Computed values

## maldonite (Au2Bi), r2SCAN structure
LAK + Boltzmann transport with a constant mean free path results
remark: the same calculation in r2SCAN missed its lab check
apparent carrier density from the size of the mean Hall coefficient at 295 K: 14.5 ×10²² cm⁻³
Hall mobility at 295 K per nm of mean free path: 0.199 cm²/(V s)